(100) ordered GaP₀.₂As₀.₈ surface (I4̄m2, No. 119), 7.9 Å film by HSE12s -> calculated band gap 1.68 eV; vs lab value: bulk GaP0.2As0.8 (alloy, F-43m): band gap 1.65 eV (300 K, direct, electroreflectance)
(110) Rh₂NiAl₃ surface (P4/mmm, No. 123), 6.3 Å film by HSE06 -> calculated band gap 0.00 eV